- CoPt7 (Fm-3m): MS0 (remark: doubtful: the cell isn't fully relaxed) theoretical E_g 0.00 eV
- LaY2Co4Sn2 (C2/m): DFT (r2SCAN) theoretical E_g 0.00 eV
- KU2S6 (Immm): hybrid DFT (HSE06) theoretical E_g 0.00 eV
- hcp aluminum (P6₃/mmc, no. 194): HSEsol theoretical E_g 0.00 eV [experimental value: Al (Fm-3m): band gap 0 eV (a metal, no gap)]